Simulation summary

With r2SCAN, we obtain for Sr$_{2}$Zn$_{3}$Al$_{5}$ in P$\bar{4}$m2, No. 115 a unit cell dimension a of 4.341 Å, a cell parameter along the c axis of 11.16 Å, a crystallographic density D$_{x}$ of 3.997 g/cm^3 and an average nearest-neighbor distance of 2.749 Å. Calculations on La$_{4}$Y$_{2}$Ge$_{3}$Se$_{3}$ in P$\bar{1}$, No. 2 with HSE06 yield a density of states N(E) averaged over approximately E$_{F}$ ± 0.4 eV of 0.216 states/eV per atom. With r2SCAN, we obtain for NbVO5 in P4/nmm a second-order elastic constant C$_{33}$ of 110.5 GPa, a second-order elastic constant C$_{44}$ of 39.03 GPa, a Poisson's ratio (Voigt–Reuss–Hill average) of 0.282, a polycrystalline longitudinal sound velocity of 6.439 km/s, an aggregate shear-wave velocity V$_{S}$ of 3.547 km/s and an elastic Debye temperature θ$_{D}$ of 495.6 K. Calculations on MgLuCu$_{2}$ in P4/mmm, No. 123 with HSE06 yield a minimum optical phonon frequency ω$_{min}$ at the Γ point (imaginary modes negative) of 105.4 cm^-1. With PET-MAD-S 1.6+D3(BJ) (machine-learned potential), we obtain for KIBr$_{2}$ in P6$_{3}$/mmc, No. 194 (remark: doubtful: it relaxed to a cell whose proportions differ from the given one's by over 8%) a second-order elastic constant C$_{44}$ of 0.49 GPa and a Poisson's ratio (Voigt–Reuss–Hill average) of 0.452. Calculations on PtZrSnSe$_{6}$ in P$\bar{3}$1m, No. 162 with rev-vdW-DF2 yield a configurational energy (P312 ordering taken as zero) of -66.62 meV per atom. With HSE06+D3, we obtain for YbBr$_{2}$ in P$\bar{3}$m1, No. 164 an average nearest-neighbor distance of 2.872 Å, a unit cell dimension a of 4.206 Å, a cell parameter along the c axis of 6.352 Å and a Br-site bond length averaged over the 3 nearest neighbours of 2.872 Å. Calculations on C$_{2}$H$_{7}$N$_{3}$S$_{2}$ in P$\bar{1}$, No. 2 with DD-r2SCANH yield a calculated band-gap energy of 3.40 eV. With PBEsol, we obtain for Y$_{4}$Hf$_{3}$ in I4/mmm, No. 139 (+3% (001) biaxial strain, out-of-plane dimension fixed) (remark: doubtful: the average over energy may be far from the value at the Fermi level itself, and can even change the other way) a density of states N(E) averaged over approximately E$_{F}$ ± 0.2 eV of 1.704 states/eV per atom. With optB88-vdW, we obtain for WNi in Pmma, No. 51 a formation energy from the elements of 0.02 eV/atom. Calculations on MnPt in Amm2, No. 38 with r2SCAN (remark: not the ground state) yield a density of states N(E) averaged over approximately E$_{F}$ ± 0.2 eV of 0.560 states/eV per atom, a near-E$_{F}$ spin polarization of -37.57 % and a maximum local spin moment of 4.077 μB. When MnPt (P4/mmm) is measured, the ordered moment is 4.3 μB (for Mn, atomically ordered). With r2SCAN, we obtain for Ca$_{2}$MgPt$_{4}$Ge$_{3}$ in P$\bar{4}$m2, No. 115 ((110) in-plane biaxial strain of -1%) a calculated band-gap energy of 0.00 eV. With HSE06+D3, we obtain for cinnabar (HgS) (under 0.5 GPa pressure) a calculated minimum direct band gap of 2.476 eV and a harmonic mean of the directional hole effective masses of 1.101 mₑ. Experimentally, HgS (hexagonal, P3121) at ambient pressure has a band gap of 2.0 eV (300 K). Calculations on CuTePSe in R3m with r2SCAN yield a formation energy from the elements of 0.08 eV/atom. With r2SCAN, we obtain for CuGaF4 in P-43m (at 4 GPa) a density of states N(E) averaged over approximately E$_{F}$ ± 0.2 eV of 1.233 states/eV per atom. Calculations on Fe$_{2}$AgMg$_{3}$ in P4/mmm, No. 123 with PBEsol yield an aggregate shear-wave velocity V$_{S}$ of 2.959 km/s and an elastic Debye temperature θ$_{D}$ of 392.1 K. With HSE06+D3, we obtain for CH$_{3}$Cl in Cmc2$_{1}$, No. 36 (under 1.5 GPa pressure) a longest C–X distance (X = first-shell neighbor) of 1.086 Å and a volume change of -12.66 %. Calculations on CuCNS in P6$_{3}$mc, No. 186 with GLLB-SC yield a harmonic mean of the directional hole effective masses of 0.734 mₑ. With HSE12, we obtain for W$_{2}$Co$_{3}$Cu in R$\bar{3}$m, No. 166 a minimum optical phonon frequency ω$_{min}$ at the Γ point (imaginary modes negative) of 109.2 cm^-1. Calculations on MnCdGe2As4 in I-4 with MACE-MPA-0 (machine-learned potential) yield a minimum optical phonon frequency ω$_{min}$ at the Γ point (imaginary modes negative) of 45.07 cm^-1. Calculations on Ti$_{2}$NbVSi$_{4}$ in Pmmm, No. 47 with HSE06 (remark: doubtful: it includes the strain energy of another functional's geometry) yield a formation energy from the elements of -0.50 eV/atom. With LDA, we obtain for a sheet of WS2 (+1% biaxial strain in its plane) an elastic strain energy of 2.983 meV per atom and an average in-plane stress (tensile positive) of 1.851 N/m. With MACE-MPA-0 (machine-learned potential), we obtain for Mn2Fe3Al4 in P-3m1 (at 4 GPa) an average volume per atom of 12.0 Å3/atom. With r2SCAN, we obtain for Ag$_{2}$HgSiSTe$_{3}$ in Cm, No. 8 an aggregate shear-wave velocity V$_{S}$ of 1.423 km/s and an elastic Debye temperature θ$_{D}$ of 154.0 K.